We ran PBEsol ΔSCF on r2SCAN+rVV10 geometries on an O atom (in HO2; bonded to H and O; donating an H bond to O) of reacted O3 (split into OH (with H from the slab, on Si) and HO2 (with H from the slab, on Si)) on α-cristobalite SiO2(101) with 4.9 Si-H per nm² (coverage 0.61 per nm²) (remark: its lab check passed, but had no case like this; other products may be lower; less sure, as electrons probably drifted into a level that the hole pulls down) and found that its O 1s core ionization energy (relative to the vacuum level of the surface with no adsorbate, calibrated using one experimental peak) is 539.33 eV and its XPS chemical shift of O 1s from the substrate component is 1.63 eV.
When a surface O atom (bonded to H and 2 Al, and to Ta of the adsorbate; donating 2 H bonds to O; level with the adsorbate-free surface's top heavy atom) beside the adsorbed product of the step O-H* + O-TaCl4* → (O)2TaCl3* + HCl (earlier: TaCl5 binds at O-H and loses Cl as HCl) on hydroxylated α-Al₂O₃(0001) (15.3 bridging OH/nm²) (adsorbed at a surface density of 0.73 × 10¹⁴ per cm²) is calculated with PBEsol ΔSCF on r2SCAN+rVV10 geometries (remark: its lab check passed, but had no case like this; the product may have lower forms), the O 1s core ionization energy (relative to the vacuum level of the surface with no adsorbate, calibrated using one experimental peak) is 536.18 eV and the XPS chemical shift of O 1s from the substrate component is 1.84 eV.
When a surface O atom (bonded to Ta, and to Ta of the adsorbate; 0.1 Å below the adsorbate-free surface's top heavy atom; one of 2 alike) beside the adsorbed product of the step O-H* + O-TaCl4* → (O)2TaCl3* + HCl (earlier: TaCl5 binds at O-H and loses Cl as HCl) on non-crystalline Ta₂O₅ carrying 4.7 OH per nm² of surface (adsorbed at a surface density of 0.79 × 10¹⁴ per cm²) is calculated with PBEsol ΔSCF on r2SCAN+rVV10 geometries (remark: its lab check passed, but had no case like this; one small patch, and a learned potential made the glass; the surface is metastable, as it has a lower form; the product may have lower forms), the O 1s core ionization energy (relative to the vacuum level of the surface with no adsorbate, calibrated using one experimental peak) is 534.74 eV and the XPS chemical shift of O 1s from the substrate component is -0.60 eV.
We ran r2SCAN ΔSCF on r2SCAN+rVV10 geometries on a surface O atom (bonded to 3 Zn, and to Al of the adsorbate; 0.2 Å below the adsorbate-free surface's top heavy atom) beside the adsorbed product of the step AlMe2* → AlMe* + Me* (earlier: AlMe3 monomer dissociates at its bond to Me) on wurtzite (B4) ZnO with a bare (101̄0) surface (adsorbed at a surface density of 0.75 × 10¹⁴ per cm²) (remark: its lab check passed, but had no case like this; the product may have lower forms) and found that its O 1s core ionization energy (relative to the vacuum level of the surface with no adsorbate, calibrated using one experimental peak) is 535.24 eV, its XPS chemical shift of O 1s from the substrate component is -0.23 eV, its O 1s CLS in the initial-state approximation, relative to the substrate peak is -0.60 eV and its final-state contribution to the O 1s core-level shift relative to the substrate peak is 0.37 eV.
When a surface O atom (bonded to 3 Zr, and to Si of the adsorbate; 0.4 Å below the adsorbate-free surface's top heavy atom) beside intact adsorbed Si(OEt)4 on clean monoclinic ZrO₂(1̄11) surface (adsorbed at a surface density of 0.75 × 10¹⁴ per cm²) is calculated with HSE06 ΔSCF on r2SCAN+rVV10 geometries (remark: its lab check passed, but had no case like this), the O 1s core ionization energy (relative to the vacuum level of the surface with no adsorbate, calibrated using one experimental peak) is 535.95 eV and the XPS chemical shift of O 1s from the substrate component is 0.77 eV.
When a surface O atom (bonded to 3 Hf, and to Si of the adsorbate; 1.0 Å below the adsorbate-free surface's top heavy atom) beside intact adsorbed SiH3Cl on (1̄11)-oriented monoclinic HfO₂ after surface hydroxylation (2.3 × 10¹⁴ terminal and 2.3 × 10¹⁴ bridging OH groups/cm²) (adsorbed at a surface density of 0.76 × 10¹⁴ per cm²) is calculated with PBEsol ΔSCF on r2SCAN+rVV10 geometries (remark: its lab check passed, but had no case like this; partly dissociated, with a bond stretched by over 18%; at best metastable, as a reacted form is lower), the O 1s core ionization energy (relative to the vacuum level of the surface with no adsorbate, calibrated using one experimental peak) is 536.32 eV and the XPS chemical shift of O 1s from the substrate component is 0.98 eV.
We ran PBEsol ΔSCF on r2SCAN+rVV10 geometries on a surface O atom (bonded to Mo of the adsorbate; 3.0 Å above the adsorbate-free surface's top heavy atom) beside reacted MoF6 (split into F5MoO (with O from the slab, on In) and F (on In)) on fluorinated bixbyite In₂O₃(111) surface (3.4 bridging F/nm²) (adsorbed at a surface density of 0.56 × 10¹⁴ per cm²) (remark: its lab check passed, but had no case like this; other products may be lower; less sure, as electrons probably drifted into a level that the hole pulls down) and found that its O 1s core ionization energy (relative to the vacuum level of the surface with no adsorbate, calibrated using one experimental peak) is 537.55 eV and its XPS chemical shift of O 1s from the substrate component is 1.96 eV.
When an O atom (bonded to C and Si) of intact adsorbed Si(OEt)4 on clean TiN(100) surface (adsorbed at a surface density of 0.86 × 10¹⁴ per cm²) is calculated with r2SCAN ΔSCF on r2SCAN+rVV10 geometries (remark: its lab check passed, but had no case like this; the hole is probably overscreened in this small cell), the O 1s core-level binding energy relative to E_F (calibrated against one experimental peak) is 533.18 eV.
We ran HSE06 ΔSCF on r2SCAN+rVV10 geometries on a surface O atom (bonded to 2 H and Ti; donating 2 H bonds to O; 0.3 Å above the adsorbate-free surface's top heavy atom) beside reacted HF (split into F (on Ti) and H (on O)) on OH-terminated anatase TiO₂(001) (4.7 terminal OH nm⁻²) (adsorbed at a surface density of 0.78 × 10¹⁴ per cm²) (remark: its lab check passed, but had no case like this; the real surface's full reconstruction is left out; other products may be lower) and found that its O 1s core ionization energy (relative to the vacuum level of the surface with no adsorbate, calibrated using one experimental peak) is 539.12 eV and its XPS chemical shift of O 1s from the substrate component is 3.37 eV.